When the (11-20) surface of MnFeTe2 (P-3m1) (4.1 Å film) is calculated with GGA-PBE, the magnetic moment is 2.0 μB per atom.